Simulation summary

Crystal, Symmetry, Case, Method, Remark, Formation energy E_f [eV]
VMo₃N₄, #187, "neutral H interstitial, 32-atom cell, from the pure elements", DFT (PBEsol), -, 1.03
K2LiSb, Cmcm, "neutral Sb vacancy, 32-atom cell, from the pure elements", r2SCAN meta-GGA, -, 3.57
Ge6SSe4Te, P1, "neutral Te interstitial, 24-atom cell, from the pure elements", r2SCAN meta-GGA, doubtful: it includes the strain energy of another functional's geometry, 2.96
Ti₆PtGe₂, #189, "neutral Pt antisite on the Ti site (13-fold site), 27-atom cell, from the pure elements", PET-OMat-S (machine-learned potential), -, 0.39
V6IrAu, Pm-3, "neutral Au vacancy, 32-atom cell, from the pure elements", OFR2, doubtful: it includes the strain energy of another functional's geometry, 3.65
TiPtAuCu, #119, "neutral Au vacancy, 32-atom cell, from the pure elements", DFT-LDA, doubtful: it includes the strain energy of another functional's geometry, 1.94
Au₃Ag₂In, #59, "neutral Au antisite on the Ag site, 24-atom cell, from the pure elements", rMS-RPBEl, doubtful: it includes the strain energy of another functional's geometry, -0.05
Ta₂Pt₉Ag, #123, "neutral Pt vacancy (site 2 of 4), 24-atom cell, from the pure elements", PET-MAD-S 1.6 (machine-learned potential), -, 2.05
NbCo₂Te₃, #11, "neutral Co self-interstitial, 24-atom cell, from the pure elements", rVV10, -, 0.61
NbCuAl, I4mm, "neutral Nb vacancy, 27-atom cell, from the pure elements", r2SCAN+SOC, -, 2.56
ordered LaGa₀.₈Al₀.₂, #123, "neutral Ga antisite on the Al site, 40-atom cell, from the pure elements", r2SCAN meta-GGA, -, -0.46
CsCuZnSe2, Cmme, "neutral Se-on-Cu antisite, 30-atom cell, from the pure elements", DFT-LDA, doubtful: it includes the strain energy of another functional's geometry, -0.12